DFT results

We ran DD-RSH-CAM on PbCdSe2 (I-42d) and found that its calculated minimum direct band gap is 2.356 eV.